First-principles data

Calculations on orthorhombic In3Mo2Sb [Fmm2] with GGA-PBEsol yield an elastic Debye temperature of 299.9 K.
Calculations on orthorhombic LuYCsF7 [Amm2] with GGA-PBEsol yield an elastic Debye temperature of 317.8 K.